1. clean TiN(100) surface, surface Ti atom (bonded to 5 N, and to Xe of the adsorbate; 0.1 Å below the adsorbate-free surface's top heavy atom) beside reacted XeF2 (split into Xe (on Ti) and 2 × F (on Ti)), θ = 0.86 nm⁻²: r2SCAN ΔSCF on r2SCAN+rVV10 geometries (remark: its lab check passed, but had no case like this; other products may be lower) Ti 2p3/2 core-level shift with respect to the substrate line 0.08 eV, ΔBE_initial(Ti 2p3/2) vs. substrate peak 0.13 eV, screening component of the substrate-referenced titanium 2p3/2 binding-energy shift -0.05 eV
2. bare C54-TiSi2(001), surface Ti atom (bonded to 6 Si, and to N of the adsorbate; 0.1 Å below the adsorbate-free surface's top heavy atom) beside reacted NO (split into N (on Si and Ti) and O (on Si and Ti)), coverage 0.64 per nm²: RPBE ΔSCF on r2SCAN+rVV10 geometries (remark: its lab check passed, but had no case like this; the thin slab distorts; the surface is metastable, as it has a lower form; other products may be lower) Ti 2p3/2 core-level shift with respect to the substrate line 0.51 eV
3. hydroxylated anatase TiO2(001), with 4.7 terminal OH per nm², surface Ti atom (bonded to 5 O, and to N of the adsorbate; 1.4 Å below the adsorbate-free surface's top heavy atom) beside reacted Hf(NMe2)4 (turned into C8H25HfN4 (with H from the slab, on O and Ti)), coverage 0.78 per nm²: r2SCAN ΔSCF on r2SCAN+rVV10 geometries (remark: its lab check passed, but had no case like this; the real surface's full reconstruction is left out; other products may be lower; less sure, as electrons probably drifted into a level that the hole pulls down; less sure for a transition metal in a compound) Ti 2p3/2 core-level shift with respect to the substrate line -0.47 eV, screening component of the substrate-referenced titanium 2p3/2 binding-energy shift -0.21 eV